First-principles data

Crystal, System, Functional, Remark, Result
gaseous RuHCl3, name: trichlorohydridoruthenium, r2SCAN-D4//ωB97X-D3(BJ), not checked against measurements; a ground state's spin is unsure, first vertical ionization energy 9.11 eV; AIE (cation rearranges) 9.61 eV; vertical first electron affinity 2.52 eV; adiabatic electron affinity E_ea 3.15 eV; vertical detachment energy (VDE) of the anion 3.25 eV
gaseous MgH(OEt), name: ethoxohydridomagnesium, ωB97M-V//ωB97X-D3(BJ), not checked against measurements, first vertical ionization energy 9.44 eV; adiabatic ionisation energy 8.92 eV; adiabatic electron affinity E_ea 0.09 eV; vertical detachment energy (VDE) of the anion 0.67 eV
gaseous MoH4, name: molybdenum tetrahydride, CCSD(T)//ωB97X-D3(BJ), not checked against measurements, first vertical ionization energy 9.36 eV; AIE (cation rearranges) 7.90 eV; vertical first electron affinity 0.66 eV; adiabatic electron affinity E_ea 1.30 eV; vertical detachment energy (VDE) of the anion 1.71 eV
gaseous Ru(CO), name: carbonylruthenium, PBE0-D3(BJ)//ωB97X-D3(BJ), not checked against measurements, first vertical ionization energy 7.75 eV; adiabatic ionisation energy 7.59 eV; vertical first electron affinity 0.96 eV; adiabatic electron affinity E_ea 1.03 eV; vertical detachment energy (VDE) of the anion 1.08 eV
gaseous CdCl, name: cadmium monochloride, r2SCAN-D4//ωB97X-D3(BJ), not checked against measurements, first vertical ionization energy 8.84 eV; adiabatic ionisation energy 8.77 eV; vertical first electron affinity 2.01 eV; adiabatic electron affinity E_ea 2.25 eV; vertical detachment energy (VDE) of the anion 2.57 eV
gaseous GeMe2(vinyl), name: dimethyl(vinyl)germanium, r2SCAN-D4//ωB97X-D3(BJ), not checked against measurements, first vertical ionization energy 7.16 eV; adiabatic ionisation energy 6.32 eV; vertical first electron affinity 0.64 eV; adiabatic electron affinity E_ea 1.26 eV; vertical detachment energy (VDE) of the anion 1.78 eV
gaseous Se(CF3)2, name: bis(trifluoromethyl)selenium, B2GP-PLYP-D3(BJ)//ωB97X-D3(BJ), -, first vertical ionization energy 10.52 eV
gaseous RuCp(SiH3)(CO), name: carbonyl(cyclopentadienyl)(silyl)ruthenium, r2SCAN-D4//ωB97X-D3(BJ), not checked against measurements, first vertical ionization energy 7.86 eV; adiabatic ionisation energy 7.24 eV; vertical first electron affinity 0.69 eV; EA_ad (rearranged anion structure) 1.40 eV; anion vertical detachment energy (after anion rearrangement) 2.28 eV
gaseous Co(NH2)(chd), "name: amido(1,3-cyclohexadiene)cobalt", r2SCAN-D4//ωB97X-D3(BJ), not checked against measurements; a ground state's spin is unsure, first vertical ionization energy 6.78 eV; adiabatic ionisation energy 6.68 eV; vertical first electron affinity 0.34 eV; adiabatic electron affinity E_ea 0.35 eV; vertical detachment energy (VDE) of the anion 1.21 eV
gaseous FeBr(CO), name: bromo(carbonyl)iron, PBE0-D3(BJ)//ωB97X-D3(BJ), not checked against measurements, first vertical ionization energy 8.64 eV; adiabatic ionisation energy 8.19 eV; vertical first electron affinity 1.17 eV; adiabatic electron affinity E_ea 1.38 eV; vertical detachment energy (VDE) of the anion 1.53 eV
gaseous HF, name: hydrogen fluoride, B2GP-PLYP-D3(BJ)//ωB97X-D3(BJ), -, first vertical ionization energy 16.13 eV
gaseous Sb(SiMe3), name: (trimethylsilyl)antimony, PBE0-D3(BJ)//ωB97X-D3(BJ), not checked against measurements, first vertical ionization energy 7.93 eV; AIE (cation rearranges) 7.57 eV; vertical first electron affinity 1.31 eV; adiabatic electron affinity E_ea 1.44 eV; vertical detachment energy (VDE) of the anion 1.54 eV
gaseous BH2(SiH3), name: (silyl)borane, r2SCAN-D4//ωB97X-D3(BJ), not checked against measurements, first vertical ionization energy 10.68 eV; adiabatic ionisation energy 9.34 eV; vertical first electron affinity 0.79 eV; adiabatic electron affinity E_ea 1.06 eV; vertical detachment energy (VDE) of the anion 1.15 eV
gaseous SiHBrI, name: bromoiodosilyl radical, ωB97M-V//ωB97X-D3(BJ), not checked against measurements, first vertical ionization energy 8.35 eV; vertical first electron affinity 1.85 eV; adiabatic electron affinity E_ea 2.77 eV; vertical detachment energy (VDE) of the anion 3.35 eV
gaseous MoF3Cl3, name: trichlorotrifluoromolybdenum, PBE0-D3(BJ)//ωB97X-D3(BJ), not checked against measurements, first vertical ionization energy 11.47 eV; adiabatic ionisation energy 10.58 eV; vertical first electron affinity 4.35 eV; adiabatic electron affinity E_ea 4.65 eV; vertical detachment energy (VDE) of the anion 4.85 eV
gaseous CrOF2, name: difluorooxochromium, ωB97M-V//ωB97X-D3(BJ), not checked against measurements, first vertical ionization energy 11.77 eV; adiabatic ionisation energy 11.35 eV; vertical first electron affinity 1.92 eV; adiabatic electron affinity E_ea 2.46 eV
gaseous BBr2I, name: dibromoiodoborane, PBE0-D3(BJ)//ωB97X-D3(BJ), -, first vertical ionization energy 9.58 eV; adiabatic ionisation energy 9.52 eV
gaseous CuO2, name: copper dioxide, CCSD(T)//ωB97X-D3(BJ), not checked against measurements; a ground state's spin is unsure, first vertical ionization energy 10.67 eV; AIE (cation rearranges) 10.35 eV; vertical first electron affinity 3.54 eV; adiabatic electron affinity E_ea 3.54 eV
gaseous AlCpH, name: (cyclopentadienyl)hydridoaluminium, B2GP-PLYP-D3(BJ)//ωB97X-D3(BJ), not checked against measurements, first vertical ionization energy 6.43 eV; adiabatic ionisation energy 5.32 eV; vertical first electron affinity 0.21 eV; EA_ad (rearranged anion structure) 1.13 eV; anion vertical detachment energy (after anion rearrangement) 1.96 eV
gaseous OsCp, name: (cyclopentadienyl)osmium, r2SCAN-D4//ωB97X-D3(BJ), a structure keeps a stray imaginary mode, first vertical ionization energy 6.21 eV
gaseous InMeF, name: fluoro(methyl)indium, PBE0-D3(BJ)//ωB97X-D3(BJ), not checked against measurements, first vertical ionization energy 8.21 eV; adiabatic ionisation energy 7.18 eV; vertical first electron affinity 1.49 eV; adiabatic electron affinity E_ea 1.81 eV; vertical detachment energy (VDE) of the anion 1.97 eV
gaseous GaFCl2, name: dichlorofluorogallium, CCSD(T)//ωB97X-D3(BJ), -, first vertical ionization energy 12.41 eV
gaseous VOF3, name: trifluorooxovanadium, B2GP-PLYP-D3(BJ)//ωB97X-D3(BJ), not checked against measurements, first vertical ionization energy 14.45 eV; adiabatic ionisation energy 13.46 eV; vertical first electron affinity 1.35 eV; adiabatic electron affinity E_ea 2.34 eV; vertical detachment energy (VDE) of the anion 2.81 eV
gaseous Pt(PF3)4, name: tetrakis(trifluorophosphine)platinum, B2GP-PLYP-D3(BJ)//ωB97X-D3(BJ), not checked against measurements, first vertical ionization energy 9.91 eV; adiabatic ionisation energy 8.67 eV; adiabatic electron affinity E_ea 0.63 eV; vertical detachment energy (VDE) of the anion 3.26 eV